compound & space group & theory & absorption of a small sphere in water (400 to 700 nm) [μm²/μm³] & absorption of a small sphere in water (700 to 1350 nm) [μm²/μm³] \\
\hline
Pd12PtIn3 & P4/mmm & r²SCAN & 17 & 3.8 \\
rhombohedral Ca-Pd-In compound Ca$_{3}$Pd$_{8}$In & R3m & r²SCAN & 20 & 4.0 \\
BaAgAu2Ga & I-4m2 & r²SCAN & 28 & 5.5 \\
orthorhombic AgZr$_{6}$N$_{4}$ (silver zirconium nitride) & Cmcm & r²SCAN & 21 & 5.1 \\
orthorhombic Y$_{2}$Rh$_{4}$IrB$_{4}$ (yttrium rhodium iridium boride) & Fmmm & r²SCAN & 16 & 4.3 \\
cubic Nd-Pt compound NdPt$_{3}$ & Pm$\bar{3}$m & r²SCAN & 8.7 & 5.8 \\
tetragonal YMg$_{2}$GeN & P4/mmm & r²SCAN & 11 & 4.5 \\
CaY4Rh5 & P4/mmm & r²SCAN & 26 & 6.0 \\